Computed values

PBEsol ΔSCF on r2SCAN+rVV10 geometries run on hydroxylated α-Al2O3(0001) slab carrying 15.3 bridging OH groups per square nanometer of surface, C atom (bonded to 3 H and O; one of 4 alike) of intact adsorbed Sn(OMe)4, areal coverage of 0.73 per square nanometer (remark: not checked against measurements) finished: core-level C 1s binding-energy shift (relative to C bonded to 3 H and O in gaseous Sn(OMe)4) = -1.53 eV
PBEsol ΔSCF on r2SCAN+rVV10 geometries run on clean Ru(0001) surface, C atom (in CH3; bonded to 3 H, and to 3 Ru of the surface) of reacted ZnMe2 (split into CH3Zn (on Ru) and CH3 (on Ru)), areal coverage of 0.99 per square nanometer (remark: not checked against measurements; other products may be lower) finished: core-level C 1s binding-energy shift (relative to C bonded to 3 H and Zn in gaseous ZnMe2, after adding the adsorbate-free surface's work function) = -0.30 eV